Relaxed structures from a DFT study of the aqueous cleavage of the Sn-O bond of Sn(OH)3-OIn(OH)2(H2O) (a cluster model of an oxide of In, Ga, Zn or Sn, such as IGZO or ITO) by HF2⁻; 3 further explicit waters

They can include metastable forms and fragments. Learned potentials proposed many of the starting structures.

An intermediate (2 F, 14 H, 1 In, 10 O and 1 Sn atoms, charge -1, singlet), relaxed in B3LYP-D4 in a continuum of water:
28
pbc="F F F"
O 1.075 1.576 2.874
In -0.363 0.508 1.774
O -1.92 -0.583 0.521
O -1.868 0.5 3.23
O 0.968 0.363 0.042
Sn 1.257 -1.068 -1.474
O -0.733 -1.636 -1.492
O 1.627 -2.369 0.077
O 0.827 0.346 -2.907
F 3.215 -0.514 -1.519
F 1.709 -2.488 -2.857
O 0.467 -1.567 2.256
O -1.162 2.354 0.655
O -1.019 2.067 -1.99
H 1.909 1.575 2.382
H -1.492 -1.026 -0.294
H -1.516 0.886 4.045
H -2.097 2.518 0.854
H -1.164 -1.368 -2.318
H 0.907 -1.953 1.423
H -0.305 1.461 -2.339
H -0.231 -2.192 2.507
H 1.443 -3.287 -0.175
H 1.169 1.251 -0.293
H -2.348 -1.294 1.023
H -1.107 2.249 -0.341
H 1.636 0.781 -3.219
H -0.886 2.912 -2.445

An intermediate (2 F, 14 H, 1 In, 10 O and 1 Sn atoms, charge -1, singlet), relaxed in B3LYP-D4 in a continuum of water:
28
pbc="F F F"
O 0.85 -0.688 2.086
In 1.407 -0.57 -0.073
O 3.347 0.107 0.171
O -0.474 -1.725 -0.308
O 0.3 1.265 -0.316
Sn -1.666 1.794 0.362
O -3.561 2.313 0.966
O 1.547 -0.776 -2.358
O -1.238 0.752 2.12
F 0.713 -3.168 -2.201
F -1.9 2.746 -1.434
O -0.875 3.542 1.079
O 2.189 -2.719 -0.172
O -2.324 0.035 -0.536
H 1.516 -0.278 2.66
H 3.327 1 0.547
H -1.251 -1.084 -0.484
H 0.927 -0.177 -2.803
H -0.346 -2.323 -1.084
H 1.205 -1.713 -2.517
H 0.887 2.035 -0.247
H -4.192 1.638 0.671
H -0.009 -0.117 2.176
H -0.615 3.425 2.006
H 1.715 -3.097 -0.979
H 3.139 -2.755 -0.366
H -2.03 0.331 2.488
H -2.587 0.21 -1.452

The products' complex (2 F, 14 H, 1 In, 10 O and 1 Sn atoms, charge -1, singlet), relaxed in B3LYP-D4 in a continuum of water:
28
pbc="F F F"
O 2.802 1.952 -1.077
In 1.264 0.598 -1.511
O -0.318 1.89 -0.57
O -0.254 -1.042 -1.611
O 1.687 -0.362 0.465
Sn -2.002 -0.715 1.944
O 2.738 -1.09 -2.211
O -2.774 0.559 3.35
O -0.059 -0.042 2.279
F -3.86 -1.48 1.562
F -1.752 -2.173 3.357
O -1.241 -2.025 0.529
O -2.326 0.715 0.481
O 0.763 0.969 -3.507
H 3.025 2.449 -1.878
H 0.048 2.458 0.127
H 3.21 -0.843 -3.024
H -1.021 -0.788 -2.147
H 3.434 -1.284 -1.56
H -0.631 -1.421 -0.732
H -0.052 0.839 2.683
H 2.529 -0.048 0.829
H -0.655 -2.684 0.93
H -2.937 0.4 -0.203
H 1.191 1.791 -3.789
H -2.668 0.178 4.234
H 0.977 -0.201 1.198
H -1.118 1.399 -0.148

The reactants' complex (2 F, 14 H, 1 In, 10 O and 1 Sn atoms, charge -1, singlet), relaxed in B3LYP-D4 in a continuum of water:
28
pbc="F F F"
O -1.827 1.548 1.759
In -0.321 2.091 0.125
O -1.224 3.847 -0.398
O 1.028 2.192 -1.694
O -0.808 0.162 -0.669
Sn 0.513 -1.485 -0.817
O -0.791 -2.374 0.736
O 1.767 -0.284 -1.923
O -0.609 -2.292 -2.308
F 0.697 -2.186 2.723
F -2.698 -0.682 0.95
O 1.708 -3.118 -0.685
O 1.636 -0.784 0.898
O 1.247 1.714 1.437
H -2.547 2.195 1.83
H -1.931 4.041 0.236
H 1.798 2.769 -1.574
H 1.789 -0.57 -2.85
H -1.598 -1.79 0.896
H 1.387 1.252 -1.844
H 2.027 2.236 1.195
H -1.635 -0.144 -0.214
H -2.259 0.658 1.527
H 1.333 -3.846 -1.203
H 1.53 0.206 1.126
H 1.34 -1.313 1.726
H -0.266 -2.379 1.617
H -1.287 -1.663 -2.599
